First-principles data

When the (11-20) surface of K4ZnP2 (R-3m) (11.3 Å film) is calculated with HSE06 hybrid DFT, the calculated smallest direct gap is 1.114 eV. When the (010) surface of C1 S1 Zr1 (C2/m) (5.4-Å-thick slab) is calculated with DFT (PBE), the γ_surf is 1.16 J/m^2.